Simulation summary

compound & space group & system & theory & static frequency of the lowest optical mode at Γ at 300 K by SCPH in a learned potential [cm⁻¹] \\
\hline
Cs2Na3(CN2)2(N3) & Fmmm & temperature: 300 & PET-MAD, anharmonic (SCPH), static frequency at 300 K, on a structure that the potential relaxed and DFT didn't & -52 \\
rhombohedral TlAcF$_{6}$ & R$\bar{3}$, #148 & temperature: 300 & PET-OMat, anharmonic (SCPH), static frequency at 300 K (on a structure that the potential relaxed and DFT didn't) & 65 \\
rhombohedral CaNiF$_{6}$ & R$\bar{3}$m, #166 & temperature: 300 & PET-OMat, anharmonic (SCPH), static frequency at 300 K (on a structure that the potential relaxed and DFT didn't) & -30 \\
orthorhombic KF$_{3}$ & Pnnm, #58 & temperature: 300 & PET-OMAD, anharmonic (SCPH), static frequency at 300 K (on a structure that the potential relaxed and DFT didn't) & 42 \\
monoclinic Cs$_{3}$RhClF$_{5}$ & Cm, #8 & temperature: 300 & PET-MAD, anharmonic (SCPH), static frequency at 300 K, on a structure that the potential relaxed and DFT didn't & 48 \\
PbCdF4 & R-3m & temperature: 300 & PET-OMAD, anharmonic (SCPH), static frequency at 300 K (on a structure that the potential relaxed and DFT didn't) & 58 \\
Th3ScPb3Bi & R3m & temperature: 300 & PET-OMat, anharmonic (SCPH), static frequency at 300 K, on a structure that the potential relaxed and DFT didn't & 42 \\
hexagonal bismuth fluoride & P6$_{3}$/mmc, #194 & temperature: 300 & PET-OMAD, anharmonic (SCPH), static frequency at 300 K (on a structure that the potential relaxed and DFT didn't) & 27 \\